DFT results

* rhombohedral As3KMg4 (No. 166): r²SCAN+rVV10 average QTAIM charge of K 0.77 e, average QTAIM charge of Mg 1.58 e, average QTAIM charge of As -2.36 e
* VTe2 (C2/m): r²SCAN+rVV10 average QTAIM charge of V 1.14 e, average QTAIM charge of Te -0.57 e